Computed values

Within PBE, BaSnO2S in P4/mmm (at 10 GPa) is found to have a total density of states (TDOS) at E<sub>F</sub> of 0.072 states/eV per atom.

CrReO<sub>6</sub> in No. 123 (at p = 5 GPa) was studied in PBE, where its total density of states (TDOS) at E<sub>F</sub> equals 0.304 states/eV per atom.